α-cristobalite SiO2(101) with 4.9 single silanols per nm², reaction Ta-O-H* + LaCp3 → Ta-O-La(C5H5)2* + CpH (next cycle's ligand exchange; following O-H* + TaCl5 → O-TaCl4* + HCl and then O-TaCl4* + H2O → O-TaCl3(OH)* + HCl and then O-TaCl3(OH)* + H2O → O-TaCl2(OH)2* + HCl and then O-TaCl2(OH)2* + H2O → O-TaCl(OH)3* + HCl and then O-TaCl(OH)3* + H2O → O-Ta(OH)4* + HCl; the grafted Ta is bonded to one O and one OH of the surface), 1.63 nm² cell / transition-state theory on HSE06-D3(BJ)//r2SCAN+rVV10 (remark: r2SCAN+rVV10 missed its lab check on barriers; the products lie above the transition state) / log10 of the rate constant (s⁻¹) for reaction from the adsorbed state at 100 °C: 9.0 / log10 of the rate constant (s⁻¹) for reaction from the adsorbed state at 200 °C: 9.7 / log10 of the rate constant (s⁻¹) for reaction from the adsorbed state at 300 °C: 10.1 / log10 of the rate constant (s⁻¹) for reaction from the adsorbed state at 400 °C: 10.4